LAK gives AlB2N2P (P3m1, no. 156) (-1.5% biaxial strain in the (0001) plane) an average volume per atom of 9.4 Å3/atom. vdW-DF-cx gives Ge3Si (P-4m2, no. 115) (+1.5% biaxial strain in the (001) plane) a strain energy per atom of 3.991 meV/atom and an average of the two in-plane principal stresses (tension taken as positive) of 1.844 GPa. r2SCAN predicts that TiTaGe2 (P4/mmm, no. 123) has an enthalpy of formation of -0.26 eV atom⁻¹. PET-OMAD-S (machine-learned potential) gives LaPb3 (Pm-3m, no. 221) (at 8 GPa) (remark: without LO-TO splitting) a highest phonon wavenumber at q = 0 (without LO–TO splitting) of 138 1/cm. PBEsol gives MgZn2SeTe2 (I-4m2, no. 119) a ρ of 4.894 g/cm³, an average nearest-neighbor distance of 2.581 Å, an a of 4.259 Å, a c of 18.31 Å and an avg. NN distance at the Mg site (4 neighbors) of 2.753 Å. GFN1-xTB (tight binding) predicts that zincblende InP (F-43m, no. 216) (-1% biaxial strain in the (001) plane) has a strain energy per atom of 1.303 meV/atom and an average of the two in-plane principal stresses (tension taken as positive) of -0.789 GPa. PBEsol gives GaBP2 (P-4m2) an enthalpy of formation of -0.22 eV atom⁻¹. PBE gives InAlN2 (P3m1) (-2.4% biaxial strain in the (10-10) plane) a calculated lowest direct band-gap energy E_dir of 1.037 eV. Experiment gives Al0.5In0.5N (alloy, wurtzite, P63mc) an optical gap of 2.56 eV (film, sputtered on sapphire, degenerate n-type 10^20-10^21 cm-3, Burstein-Moss shifted).